Calculated properties

[ωB97M-V/SMD//B3LYP-D4] aqueous cleavage of the B-N bond of B(NH2)(OH)-NHB(NH2)2 (a cluster model of boron nitride) by F⁻, extra explicit waters: 3, etchant: 1 M, mechanism: associative (remark: this method missed its lab check): Gibbs free energy change from the separated reactants to the product complex at 25 °C = 32.0 kJ/mol
[LC-ωPBE-D3(BJ)/SMD//B3LYP-D4] the aqueous cleavage of the Ge-O bond of Ge(OH)3-OH by HF, 3 further explicit waters, etchant at 1 mol/L, associative path (remark: this method missed its lab check): Gibbs free energy change from the separated reactants to the product complex at 25 °C = 3.6 kJ/mol
[PBE0-D3(BJ)/SMD//B3LYP-D4] Ga-Sb bond breaking by H3PO4(aq) in GaSb modeled as a Ga(OH)2(H2O)-SbH2 cluster, 3 additional explicit H₂O, etchant at 1 mol L⁻¹, path starting with binding of the new group at the metal center (remark: this method missed its lab check; includes the metal's uptake of water; the metal may hold too few waters): Gibbs free energy change from the separated reactants to the product complex at 25 °C = -15.0 kJ/mol
[ωB97M-V/SMD//B3LYP-D4] the aqueous cleavage of the Ge-O bond of GeCl(OH)2-OGeH3 (a cluster model of GeO2) by H2O2 (keeping its O-O bond), 3 further explicit waters, etchant at 1 mol/L, associative path (remark: this method missed its lab check): Gibbs free energy change from the separated reactants to the product complex at 25 °C = 42.2 kJ/mol
[PBE0-D3(BJ)/SMD//B3LYP-D4] aqueous cleavage of the In-O bond of In(OH)2(H2O)-OGa(OH)2(H2O) (a cluster model of an oxide of In, Ga, Zn or Sn, such as IGZO or ITO) by HF2⁻, 3 additional explicit H₂O, etchant at 1 mol L⁻¹, path starting with binding of the new group at the metal center (remark: this method missed its lab check; includes the metal's uptake of water; the metal may hold too few waters; forms with a further bridge, which can be much lower, were left out): Gibbs free energy change from the separated reactants to the product complex at 25 °C = -38.0 kJ/mol
[LC-ωPBE-D3(BJ)/SMD//B3LYP-D4] Si-O bond breaking by HCl(aq) in SiO2 modeled as a Si(OSiH3)F2-OSiH3 cluster, 3 extra explicit H2O, [preassociated etchant] = 1 M, associative mechanism (remark: this method missed its lab check): Gibbs free energy change from the separated reactants to the product complex at 25 °C = 66.7 kJ/mol
[DLPNO-CCSD(T)/CBS//B3LYP-D4 plus ωB97M-V/SMD solvation] Si nitride Si-N bond cleavage by HF + H3O⁺ (SiF3-NH2 cluster, water as solvent), 3 extra explicit H2O, [preassociated etchant] = 1 M, associative mechanism (remark: this method missed its lab check): Gibbs free energy change from the separated reactants to the product complex at 25 °C = -104.7 kJ/mol
[LC-ωPBE-D3(BJ)/SMD//B3LYP-D4] Ga-P bond breaking by H3PO4(aq) in GaP modeled as a GaCl2(H2O)-PH2 cluster, 3 additional explicit H₂O, etchant at 1 mol L⁻¹, path starting with binding of the new group at the metal center (remark: this method missed its lab check; includes the metal's uptake of water; the metal may hold too few waters): Gibbs free energy change from the separated reactants to the product complex at 25 °C = -24.2 kJ/mol
[LC-ωPBE-D3(BJ)/SMD//B3LYP-D4] HF2⁻-mediated Ti–O bond scission in the TiO2 model cluster Ti(OH)2F-OTi(OH)3 in water, 3 additional explicit H₂O, etchant at 1 mol L⁻¹, path starting with binding of the new group at the metal center (remark: this method missed its lab check; includes the metal's uptake of water; the metal may hold too few waters; forms with a further bridge, which can be much lower, were left out): Gibbs free energy change from the separated reactants to the product complex at 25 °C = -41.8 kJ/mol
[r²SCAN-D4/SMD//B3LYP-D4] HF2⁻-mediated Si–Ge bond scission in the SiGe model cluster Si(GeH3)2(OH)-GeH3 in water, extra explicit waters: 3, etchant: 1 M, mechanism: associative (remark: this method missed its lab check): Gibbs free energy change from the separated reactants to the product complex at 25 °C = -62.3 kJ/mol
[DLPNO-CCSD(T)/CBS//B3LYP-D4 plus ωB97M-V/SMD solvation] water-induced Si–Cl scission in SiCl3-Cl under aqueous conditions, microsolvated by 3 additional waters, in pure water, associative channel (remark: this method missed its lab check): Gibbs free energy change from the separated reactants to the product complex at 25 °C = -21.0 kJ/mol
[r²SCAN-D4/SMD//B3LYP-D4] aqueous cleavage of the Si-N bond of SiCl(OH)2-NHSiH3 (a cluster model of nitride with leftover Cl) by acid hydrolysis with H3O⁺, extra explicit waters: 3, etchant: 1 M, mechanism: associative (remark: this method missed its lab check): Gibbs free energy change from the separated reactants to the product complex at 25 °C = -29.4 kJ/mol
[ωB97M-V/C-PCM//B3LYP-D4] aqueous cleavage of the Si-Si bond of Si(SiH3)(CH3)(OH)-SiH3 (a cluster model of silicon with carbon) by F⁻, extra explicit waters: 3, etchant: 1 M, mechanism: associative (remark: this method missed its lab check): Gibbs free energy change from the separated reactants to the product complex at 25 °C = -68.8 kJ/mol
[LC-ωPBE-D3(BJ)/SMD//B3LYP-D4] OH⁻-mediated Si–Ge bond scission in the SiGe model cluster SiH(SiH3)2-GeH3 in water, extra explicit waters: 3, etchant: 1 M, mechanism: associative (remark: this method missed its lab check): Gibbs free energy change from the separated reactants to the product complex at 25 °C = -40.4 kJ/mol
[ωB97M-V/C-PCM//B3LYP-D4] the aqueous cleavage of the Ge-H bond of Ge(GeH3)(OH)2-H (a cluster model of germanium) by F⁻, 3 further explicit waters, etchant at 1 mol/L, associative path (remark: this method missed its lab check): Gibbs free energy change from the separated reactants to the product complex at 25 °C = -5.9 kJ/mol
[PBE0-D3(BJ)/SMD//B3LYP-D4] aqueous cleavage of the Ge-O bond of Ge(GeH3)3-OH (a cluster model of germanium) by HF2⁻, extra explicit waters: 3, etchant: 1 M, mechanism: associative (remark: this method missed its lab check): Gibbs free energy change from the separated reactants to the product complex at 25 °C = 17.3 kJ/mol